pristine RuAl (110) facet, surface Ru atom (bonded to 6 Al and 4 Ru, and to Si of the adsorbate; 0.1 Å above the adsorbate-free surface's top heavy atom; one of 2 alike) beside reacted SiCl2 (split into ClSi (on Al and Ru) and Cl (on Al and Ru)), at a coverage of 1.00/nm²
functional: r2SCAN+rVV10
remark: other products may be lower
distance from Ru to its nearest bonded Al neighbour: 2.56 angstrom
d_max(Ru–Al): 2.63 angstrom
shortest Ru–Ru bond length: 2.88 angstrom
longest Ru–Ru bond length: 3.10 angstrom
r(Ru_surf–Si_ads): 2.26 angstrom